{"formula": "Sc₅HfMn₄", "sg": "P4/mmm", "xc": "DFT-PBEsol", "vt (polycrystal) [km/s]": 2.373, "Debye temperature derived from elastic moduli [K]": 306.7}